Simulation summary

oxidation of the Si-Si bond in the silicon cluster model SiF₃-SiH₃ by H₂O₂ in aqueous solution, stepwise oxidation mechanism, 3 additional explicit waters, etchant concentration 1 mol/L by ωB97M-V/C-PCM//B3LYP-D4 (remark: this method missed its lab check) → G_rel of the reactant complex (RC) at 25 °C, with the infinitely separated reactants set to zero 26.6 kJ/mol, Gibbs free energy change at 25 °C from the separated reactants to transition state 1 (Si-O bond-forming step) 34.3 kJ/mol, Gibbs free energy of the first intermediate (adduct) relative to the separated reactants at 25 °C 32.8 kJ/mol, relative Gibbs energy of the adduct INT2 (25 °C, separated reactants as zero) 40.5 kJ/mol, Gibbs energy of the third transition state relative to the separated reactants (Si-O forms, Si-Si breaks, O-O breaks and H transfer, 25 °C) 73.1 kJ/mol, Gibbs free energy of the product complex relative to the separated reactants at 25 °C -516.1 kJ/mol
aqueous cleavage of the In-O bond of In(OH)2(H2O)-OSn(OH)3 (a cluster model of an oxide of In, Ga, Zn or Sn, such as IGZO or ITO) by HF with H3O⁺, 3 more waters included explicitly, 1 mol dm⁻³ etchant with its components already associated, metal first takes up the new ligand by ωB97M-V/C-PCM//B3LYP-D4 (remark: this method missed its lab check; includes the metal's uptake of water; the metal may hold too few waters; forms with a further bridge, which can be much lower, were left out) → G_rel of the reactant complex (RC) at 25 °C, with the infinitely separated reactants set to zero -166.7 kJ/mol, Gibbs free energy change at 25 °C from the separated reactants to transition state 1 (In-F bond-forming step) -130.2 kJ/mol, G(intermediate) − G(separated reactants) at 25 °C (bond intact, new non-aqua ligand on the metal) -199.4 kJ/mol, G(TS2) − G(separated reactants) for the In–O bond-breaking step at 25 °C -128.3 kJ/mol, Gibbs free energy of the product complex relative to the separated reactants at 25 °C -179.9 kJ/mol
the aqueous cleavage of the Si-H bond of SiH(SiH3)2-H (a cluster model of silicon) by NH2O⁻, 3 further explicit waters, etchant at 1 mol/L, associative path by ωB97M-V/SMD//B3LYP-D4 (remark: this method missed its lab check) → G_rel of the reactant complex (RC) at 25 °C, with the infinitely separated reactants set to zero 20.9 kJ/mol, Gibbs free energy change at 25 °C from the separated reactants to transition state 1 (Si-O bond-forming step) 22.7 kJ/mol, G(adduct intermediate) − G(separated reactants) at 25 °C 8.0 kJ/mol, ΔG_TS2 (Si-H breaking + H transfer, T = 25 °C, relative to the free reactants) 71.0 kJ/mol, Gibbs free energy of the product complex relative to the separated reactants at 25 °C -48.3 kJ/mol
H₃O⁺-assisted cleavage of the Si–N bond of Si(NHSiH₃)₃-NH₂ (a Si3N4 model cluster) by HF in water, 3 extra explicit H2O, [preassociated etchant] = 1 M, associative mechanism by ωB97M-V/SMD//B3LYP-D4 (remark: this method missed its lab check) → G_rel of the reactant complex (RC) at 25 °C, with the infinitely separated reactants set to zero -32.6 kJ/mol, Gibbs free energy of the first transition state (Si-F bond formation and 2 H transfers) relative to the separated reactants at 25 °C -7.2 kJ/mol, Gibbs free energy of the first intermediate (adduct) relative to the separated reactants at 25 °C -57.4 kJ/mol, Gibbs energy ΔG of transition state 2 (transfer of hydrogen) relative to the infinitely separated reactants at 25 °C -54.4 kJ/mol, relative Gibbs energy of the adduct INT2 (25 °C, separated reactants as zero) -79.0 kJ/mol, free energy at 25 °C of the third activated complex (cleavage of the Si-N bond) with the separated reactants taken as zero -38.4 kJ/mol
aqueous cleavage of the Si-Si bond of Si(OSiH3)(SiH3)(OH)-SiH3 (a cluster model of silicon with oxygen) by OH⁻, 3 additional explicit H₂O, etchant at 1 mol L⁻¹, associative reaction path by r²SCAN-D4/SMD//B3LYP-D4 (remark: this method missed its lab check) → G_rel of the reactant complex (RC) at 25 °C, with the infinitely separated reactants set to zero -23.3 kJ/mol, Gibbs free energy of the first transition state (Si-O bond formation and H transfer) relative to the separated reactants at 25 °C 22.8 kJ/mol, Gibbs free energy of the first intermediate (adduct) relative to the separated reactants at 25 °C 4.4 kJ/mol, ΔG‡ of TS2 (Si–Si scission, 25 °C) measured from the separated reactants 6.9 kJ/mol, free energy of intermediate 2, with the bond cleaved and a new group on the centre, relative to the isolated reactants at 25 °C -22.9 kJ/mol, Gibbs free energy of TS3 (H transfer) relative to the separated reactants at 25 °C -27.0 kJ/mol
aqueous-phase oxidation by peroxyacetic acid of the Si-Si bond in silicon modeled as a SiH₂(OH)-SiH₂F cluster, stepwise oxidation mechanism, 3 additional explicit waters, etchant concentration 1 mol/L by ωB97M-V/C-PCM//B3LYP-D4 (remark: this method missed its lab check) → G_rel of the reactant complex (RC) at 25 °C, with the infinitely separated reactants set to zero 16.5 kJ/mol, Gibbs energy change on forming the intermediate (bond not yet broken) from the isolated reactants at 25 °C 43.1 kJ/mol, ΔG(TS2) vs. separated reactants (Si–O forming, Si–Si and O–O breaking, 25 °C) 75.2 kJ/mol, Gibbs free energy of the product complex relative to the separated reactants at 25 °C -557.2 kJ/mol
aqueous cleavage of the Si-Si bond of SiH-Si across the dimer of a nine-atom cage cut from Si(100) and capped with H (a cluster model of silicon) by HF, 3 additional explicit water molecules, 1 M etchant, direct pathway without adduct formation by ωB97M-V/SMD//B3LYP-D4 (remark: this method missed its lab check) → G_rel of the reactant complex (RC) at 25 °C, with the infinitely separated reactants set to zero 27.4 kJ/mol, free energy at 25 °C of the bond-cleaved intermediate with a new group on the centre, relative to the isolated reactants 86.8 kJ/mol, Gibbs free energy of the product complex relative to the separated reactants at 25 °C -46.4 kJ/mol
aqueous cleavage of the Si-O bond of Si(CH2CH2CF3)(OH)2-OSiH3 (a cluster model of a low-k film or a silane's monolayer) by F⁻, 3 additional explicit H₂O, etchant at 1 mol L⁻¹, associative reaction path by ωB97M-V/C-PCM//B3LYP-D4 (remark: this method missed its lab check) → G_rel of the reactant complex (RC) at 25 °C, with the infinitely separated reactants set to zero 14.2 kJ/mol, Gibbs free energy change at 25 °C from the separated reactants to transition state 1 (Si-F bond-forming step) 44.1 kJ/mol, G(adduct intermediate) − G(separated reactants) at 25 °C 34.8 kJ/mol, G(TS2) − G(separated reactants) for the Si–O bond-breaking step at 25 °C 59.6 kJ/mol, Gibbs free energy of the product complex relative to the separated reactants at 25 °C 33.1 kJ/mol
the aqueous oxidation of the Ge-Si bond of Ge(SiH3)(OH)2-SiH3 (a cluster model of SiGe) by H2O2, 2 further explicit waters, etchant at 1 mol/L, multistep oxidation by PBE0-D3(BJ)/SMD//B3LYP-D4 (remark: this method missed its lab check) → G_rel of the reactant complex (RC) at 25 °C, with the infinitely separated reactants set to zero 10.9 kJ/mol, Gibbs energy at 25 °C of intermediate 1 (bond not yet cleaved) with respect to the infinitely separated reactants 76.7 kJ/mol, Gibbs energy of the second intermediate relative to the separated reactants (with the bond whole, 25 °C) 66.7 kJ/mol, Gibbs energy of the third transition state relative to the separated reactants (Ge-O forms, Ge-Si breaks, O-O breaks and 3 H transfers, 25 °C) 79.7 kJ/mol, Gibbs free energy of the product complex relative to the separated reactants at 25 °C -425.6 kJ/mol
Si-H oxidation of SiH₂F-H by HO₂⁻(aq), stepwise oxidation mechanism, 3 additional explicit waters, etchant concentration 1 mol/L by ωB97M-V/C-PCM//B3LYP-D4 (remark: this method missed its lab check) → G_rel of the reactant complex (RC) at 25 °C, with the infinitely separated reactants set to zero 33.9 kJ/mol, G(adduct intermediate) − G(separated reactants) at 25 °C -44.0 kJ/mol, Gibbs free energy of the product complex relative to the separated reactants at 25 °C -465.7 kJ/mol
aqueous cleavage of the Si-O bond of SiF2-O in the ring SiF2O(SiH2O)4 (a cluster model of SiO2) by OH⁻, 3 additional explicit H₂O, etchant at 1 mol L⁻¹, associative reaction path by PBE0-D3(BJ)/SMD//B3LYP-D4 (remark: this method missed its lab check) → G_rel of the reactant complex (RC) at 25 °C, with the infinitely separated reactants set to zero 41.4 kJ/mol, G(adduct intermediate) − G(separated reactants) at 25 °C -52.0 kJ/mol, G(TS2) − G(separated reactants) for the Si–O bond-breaking step at 25 °C 4.1 kJ/mol, Gibbs free energy of the product complex relative to the separated reactants at 25 °C -41.5 kJ/mol
aqueous cleavage of the Si-H bond of SiH-H on an edge of a ten-atom cage cut from silicon and capped with H, as on a (100) face (a cluster model of silicon) by HF2⁻, 3 additional explicit H₂O, etchant at 1 mol L⁻¹, associative reaction path by r²SCAN-D4/SMD//B3LYP-D4 (remark: this method missed its lab check) → G_rel of the reactant complex (RC) at 25 °C, with the infinitely separated reactants set to zero 29.5 kJ/mol, G(adduct intermediate) − G(separated reactants) at 25 °C 55.0 kJ/mol, ΔG_TS2 (Si-H breaking + H transfer, T = 25 °C, relative to the free reactants) 76.9 kJ/mol, Gibbs free energy of the product complex relative to the separated reactants at 25 °C -39.3 kJ/mol